DFT results

crystal; space group; case; theory; result; measured
AgSO3; P321; -; r²SCAN+rVV10; bulk modulus 37 GPa; -
ZrCu2BaS4; P222_1; -; r²SCAN+rVV10; "shear modulus 20 GPa; Young's modulus 51 GPa"; -
Co9GeSi2; Pmmn; (001)-oriented surface, slab: large; RPBE; adsorption energy of O by RPBE 0.28 eV; -
In2Ag3Mn; P-3m1; (01-12)-oriented surface; r2SCAN meta-GGA; work function 4.27 eV; -
VSiO9P2; P-1; -; r²SCAN+U; free energy of adsorbed OH 0.15 eV; -
WCo2N3; Cmc2_1; (100)-oriented surface; r2SCAN meta-GGA; surface energy 0.82 J/m²; -
cristobalite-type BAsO4; I-4; -; r²SCAN+rVV10; "density 3.71 g/cm³; energy above competing phases -52 meV/atom; cohesive energy 5.32 eV/atom"; density 3.64 g/cm³
Mg17BiLaO20; P2_1/m; -; r²SCAN+U; volume 10.4 Å³ per atom; -